Simulation summary

Calculations on HfN8Sc6Ti3 (#8) with DFT (r2SCAN) yield a volume per atom of 12.1 Å³ per atom. With DFT (r2SCAN), we obtain for Ag3FrS2 (#164) a volume per atom of 32.3 Å³ per atom.